{"compound": "Pd3PtGa2Al3", "space_group": "R3m, rhombohedral", "method": "DFT-r2SCAN", "computed band gap [eV]": 0.00}
{"compound": "Hf3Hg2N2", "space_group": "R-3m, rhombohedral", "method": "DFT-r2SCAN", "E_form [eV atom⁻¹]": -1.09}
{"compound": "α-calcium nitride", "method": "DFT-r2SCAN", "cell volume per atom [Å^3/atom]": 18.5}
{"compound": "Be3B7N7Te3", "space_group": "P1, triclinic", "method": "DFT-r2SCAN", "E_form [eV atom⁻¹]": -1.07}